{"compound": "Rh2Pt3Cu3", "space_group": "#71", "method": "r2SCAN", "⟨V_Bader⟩(Rh) [Å³]": 14.1, "⟨V_Bader⟩(Pt) [Å³]": 16.8, "⟨V_Bader⟩(Cu) [Å³]": 10.2}
{"compound": "WRu4Al3", "space_group": "I4/mmm", "method": "r2SCAN", "R(450 nm) [%]": 53, "R(550 nm) [%]": 49, "R(633 nm) [%]": 51, "R(650 nm) [%]": 51}
{"compound": "Hf4PdPt3", "space_group": "#6", "method": "r2SCAN", "DOS at the Fermi level (SOC included) [per eV per atom]": 0.47}
{"compound": "CsCeSiSe4", "space_group": "#19", "method": "r²SCAN+rVV10", "elastic modulus c11 [GPa]": 36.2, "elastic modulus c12 [GPa]": 12.6, "elastic modulus c13 [GPa]": 10.9, "elastic modulus c22 [GPa]": 54.2, "elastic modulus c23 [GPa]": 9.6, "elastic modulus c33 [GPa]": 41.5}
{"compound": "CrRuRh6", "space_group": "#123", "method": "r2SCAN", "absolute value of eQV_zz/h at the ruthenium nucleus [MHz]": 23.5, "highest pure quadrupole resonance frequency of ruthenium [MHz]": 7.04}
{"compound": "CrCoPt2", "space_group": "#139", "method": "r2SCAN", "absolute local spin moment on Cr including SOC [μB]": 2.95, "absolute local spin moment on Co including SOC [μB]": 2.06}
{"compound": "La2Nb3Si4", "space_group": "#14", "method": "r2SCAN", "nearest-neighbour spacing d(Si–Si) [angstrom]": 2.56, "minimum niobium–silicon bond distance d_min [angstrom]": 2.60, "minimum lanthanum–silicon bond distance d_min [angstrom]": 2.94}
{"compound": "La6CoIrSn2", "space_group": "C2/m", "method": "r2SCAN", "number of 5d electrons per lanthanum atom in filled states": 2.1, "DOS-weighted average of E − E_F over occupied La 5d states [eV]": -2.03, "number of 4f electrons per lanthanum atom in filled states": 0.2, "DOS-weighted average of E − E_F over occupied La 4f states [eV]": -1.68, "number of 3d electrons per cobalt atom in filled states": 7.9, "DOS-weighted average of E − E_F over occupied Co 3d states [eV]": -2.10}
{"compound": "CsMg4BiSb2", "space_group": "#123", "method": "r²SCAN shifted to the HSE06 gap+SOC", "theoretical onset–gap separation (E_onset − E_gap) [eV]": 0.88, "optical absorption edge at 10 μm⁻¹ (direct transitions only) [eV]": 2.47, "absorption coefficient at 589 nm from direct transitions [per μm]": 3.3, "ideal solar cell efficiency for a 0.5 μm thick absorber with direct absorption only [%]": 12.5}
{"compound": "Fr3ICl2", "space_group": "#164", "method": "r²SCAN+SOC", "valence-band spin splitting [meV]": 0.00, "k-linear spin-splitting coefficient of the valence band [eV Å]": 0.00, "CB spin splitting [meV]": 0.00, "spin-splitting coefficient α_CB [eV Å]": 0.00}
{"compound": "Hg3CdF8", "space_group": "#221", "method": "r2SCAN", "minimum cadmium–fluorine bond distance d_min [angstrom]": 2.35, "minimum mercury–fluorine bond distance d_min [angstrom]": 2.40}
{"compound": "AuGaTe2", "space_group": "#33", "method": "r²SCAN+rVV10", "V_zz at the Ga nucleus [×10²¹ V/m²]": -1.12, "electric field gradient asymmetry η at the gallium nucleus": 0.74, "absolute value of eQV_zz/h at the gallium nucleus [MHz]": 4.64, "highest pure quadrupole resonance frequency of gallium [MHz]": 2.52}